compound & system & functional & remark & quadrupole coupling C_Q of ¹⁷O [MHz] \\
\hline
melt-quenched amorphous InGaZnO4 (quench rate 270 K/ps) & O atom (bonded to 2 In and 2 Ga; 3.42 Å from the defect) at an O vacancy (charge +2; the missing O was bonded to 1 In, 1 Ga and 2 Zn; nearest metals In at 2.4 Å, Zn at 2.4 Å, Ga at 2.6 Å, Zn at 3.0 Å and Zn at 3.2 Å) & LAK on r2SCAN geometries & such values missed their lab check; a learned potential made the glass; the sign means little, as η is near 1 & 3.50 \\